With r2SCAN+rVV10, we obtain for Fr$_2$AmCl$_8$ (#12) an absolute local spin moment on Am including SOC of 4.86 μ_B.

With r2SCAN with spin–orbit coupling, we obtain for CrCo$_5$Al$_6$ (#65) a MAE/V of 0.14 MJ/m³, a magnetocrystalline energy of 0.031 meV per magnetic atom, a magnetic anisotropy field H$_K$ of 1.1 T, a magnetic hardness parameter of 1.28 and a theoretical limit of the magnetic energy product (BH)_max of 22 kJ/m³.